DFT results

Formula; Case; Theory; Remark; Shortest Ni-Cu distance [Å]; Bader charge of the Ni solute [e]; Expansion normal to the boundary, relative to the clean one [Å]
Ni segregated to the Σ11 (113)[1-10] symmetric tilt GB in face-centred cubic Cu; substituting for Cu, 3.14 solute atoms per nm²; DFT-r2SCAN; the solute's site lies off the boundary plane; 2.49; -0.09; -0.04